First-principles data

Within DFT-r2SCAN, a Ga atom (bonded to 4 O; 2.70 Å from the defect) at interstitial H (charge +1; as a hydroxyl; nearest metals In at 2.6 Å, Zn at 2.6 Å, Ga at 2.7 Å, In at 2.8 Å and Zn at 2.8 Å) in amorphous InGaZnO4 of low density (5.24 g/cm³) (remark: not checked against measurements; a learned potential made the glass; without the cell's charged background, about 0.2 eV higher per unit of positive charge; with the core hole its sign may differ) is found to have a ΔE_B(Ga 1s, initial state) with respect to the pristine-film Ga average of -0.10 eV and a change in the atom's initial-state Ga 1s binding energy on introducing the defect of -0.02 eV.
Within DFT-r2SCAN, a Ga atom (bonded to 5 O; to 6 O without the defect; 3.57 Å from the defect) at interstitial H (charge -1; as H on metal; nearest metals Ga at 1.6 Å, Ga at 1.9 Å, Ga at 2.8 Å, Ga at 2.9 Å and Ga at 2.9 Å) in amorphous Ga2O3 (remark: not checked against measurements; a learned potential made the glass; usually not the lowest form at this charge; without the cell's charged background, about 0.2 eV higher per unit of positive charge; with the core hole its sign may differ) is found to have a ΔE_B(Ga 1s, initial state) with respect to the pristine-film Ga average of -0.51 eV and a change in the atom's initial-state Ga 1s binding energy on introducing the defect of -0.02 eV.